baddeleyite (zirconia), Si_{Zr}, lowest-energy configuration for each charge state; r2SCAN meta-GGA (remark: the supercell may bias an open shell's anisotropy; not checked against measurements); lowest eigenvalue of the elastic dipole tensor in charge state -1, with the Fermi level at the VBM (positive for lattice expansion): -0.8 eV; elastic dipole tensor, middle principal component, q = -1, E_F at VBM, positive if the defect expands the lattice: 4.9 eV; P_max(q = -1, E_F = E_VBM), largest eigenvalue of the elastic dipole tensor (positive = expansion): 8.2 eV
bare Ru(0001) versus methylated amorphous SiO2 (a model of SiOCH), with 2.8 Si-CH3 and 1.4 OH per nm², initial uptake of tricarbonyl(2,3-dimethylbutadiene)ruthenium after the inhibitor 3-hexyne (100 Pa; a full layer wherever it stays), precursor at 10 Pa; transition-state theory on optB88-vdW//r2SCAN+rVV10 (no better than guessing on published processes) (remark: r2SCAN+rVV10 missed its lab check on sticking probabilities; first steps on ideal surfaces, not a film's selectivity; one patch of a glass that a learned potential made; the slab may have a lower form; this approach missed its lab check on selectivity; uptake on Ru(0001) is rough; uptake on SiOCH may be too low); log10[uptake rate on Ru(0001) / uptake rate on SiOCH] at 150 °C: -12.1